Simulation summary

crystal  space group  case  experiment  theory  result
CoFeP  P4/nmm, tetragonal  -  -  PBE  density ρ 7.25 g/cc; energy relative to competing phases 59 meV atom⁻¹; crystal binding energy relative to isolated atoms 4.97 eV/atom; N(E_F) 0.24 per eV per atom
FeNiP  I-4m2, tetragonal  -  -  r²SCAN  density ρ 6.66 g/cc; energy relative to competing phases 46 meV atom⁻¹; crystal binding energy relative to isolated atoms 4.62 eV/atom; N(E_F) 0.45 per eV per atom
scheelite-type O4ReTl  -  -  O4ReTl (phase not stated): density = 6.89 g/cm³  PBE  density ρ 6.33 g/cc; energy relative to competing phases -271 meV atom⁻¹; crystal binding energy relative to isolated atoms 5.32 eV/atom
Eu6O12Te  R-3, rhombohedral  -  -  r²SCAN  density ρ 7.48 g/cc; energy relative to competing phases -61 meV atom⁻¹; crystal binding energy relative to isolated atoms 5.44 eV/atom
CaFe2Se4  Cccm, orthorhombic  -  -  r²SCAN  density ρ 4.57 g/cc; crystal binding energy relative to isolated atoms 3.99 eV/atom
Ag2BiSe4Y  Cmm2, orthorhombic  -  -  r2SCAN+rVV10  density ρ 6.88 g/cc; energy relative to competing phases 36 meV atom⁻¹; crystal binding energy relative to isolated atoms 3.85 eV/atom
γ-BrCu  -  -  density = 5.1 g/cm³  rev-vdW-DF2  density ρ 5.21 g/cc; energy relative to competing phases 49 meV atom⁻¹
Ga4Ni5  R-3, rhombohedral  no spin  -  r²SCAN  density ρ 8.99 g/cc; crystal binding energy relative to isolated atoms 4.19 eV/atom; N(E_F) 0.52 per eV per atom
MgPt3B  P-62m  -  -  r²SCAN  density ρ 14.51 g/cc; crystal binding energy relative to isolated atoms 5.58 eV/atom; N(E_F) 0.21 per eV per atom
CoTa4Te4  P4/m, tetragonal  -  -  r2SCAN+rVV10  density ρ 8.21 g/cc; energy relative to competing phases 18 meV atom⁻¹; crystal binding energy relative to isolated atoms 5.76 eV/atom; N(E_F) 0.38 per eV per atom
Mg3Nd2Te5  P-3m1, trigonal  -  -  r2SCAN+rVV10  density ρ 5.82 g/cc; N(E_F) 0.162 per eV per atom
Au2CaP2Sr  P63/mmc, hexagonal  -  -  r²SCAN  density ρ 7.36 g/cc; energy relative to competing phases 9 meV atom⁻¹; crystal binding energy relative to isolated atoms 3.94 eV/atom; N(E_F) 0.112 per eV per atom
KMn2N2  I4/mmm  -  -  r²SCAN  density ρ 3.88 g/cc; energy relative to competing phases 32 meV atom⁻¹; crystal binding energy relative to isolated atoms 3.82 eV/atom; N(E_F) 0.82 per eV per atom
B5CoV  P-3m1, trigonal  -  -  r²SCAN  density ρ 4.99 g/cc; energy relative to competing phases 236 meV atom⁻¹; crystal binding energy relative to isolated atoms 5.96 eV/atom; N(E_F) 0.42 per eV per atom
BeRe3Si2Ta3  P-62m, hexagonal  -  -  r²SCAN  density ρ 15.20 g/cc; energy relative to competing phases -79 meV atom⁻¹; crystal binding energy relative to isolated atoms 7.23 eV/atom; N(E_F) 0.13 per eV per atom
In2O6W  P21212, orthorhombic  -  -  r²SCAN  density ρ 7.61 g/cc; energy relative to competing phases 16 meV atom⁻¹; crystal binding energy relative to isolated atoms 5.35 eV/atom
SBr2  Cc  -  -  rev-vdW-DF2  density ρ 3.61 g/cc
HLiO  Imm2, orthorhombic  -  HLiO (P4/nmm): density = 1430 kg/m³, cohesive energy = 3.8387 eV per atom (298 K)  r2SCAN+rVV10  density ρ 1.88 g/cc; crystal binding energy relative to isolated atoms 3.83 eV/atom
O4RbRe  I41/a, tetragonal  -  density = 4.99 g/cm³ (H0_4)  r²SCAN  density ρ 4.94 g/cc; energy relative to competing phases -182 meV atom⁻¹; crystal binding energy relative to isolated atoms 5.27 eV/atom
As4Ru3Sn3  Im-3m, cubic  -  -  r²SCAN  density ρ 8.73 g/cc; energy relative to competing phases 141 meV atom⁻¹; crystal binding energy relative to isolated atoms 4.20 eV/atom; N(E_F) 0.36 per eV per atom
KPb2S3Tl  Cc, monoclinic  -  -  r2SCAN+rVV10  density ρ 6.01 g/cc; crystal binding energy relative to isolated atoms 3.40 eV/atom
Cl3Sc  R-3, rhombohedral  -  density = 2.4 g/cm³ (298 K), cohesive energy = 4.45 eV per atom (heats of formation)  r2SCAN+rVV10  density ρ 2.46 g/cc; crystal binding energy relative to isolated atoms 4.55 eV/atom
B2CaO6Sn  R-3, rhombohedral  -  density = 4.2 g/cm³ (nordenskioldine, dolomite type, measured specific gravity)  r²SCAN  density ρ 4.17 g/cc; energy relative to competing phases -16 meV atom⁻¹; crystal binding energy relative to isolated atoms 6.11 eV/atom
Be2CaGeSi  P4/nmm, tetragonal  -  -  PBE  density ρ 3.45 g/cc; energy relative to competing phases 5 meV atom⁻¹; crystal binding energy relative to isolated atoms 3.79 eV/atom; N(E_F) 0.17 per eV per atom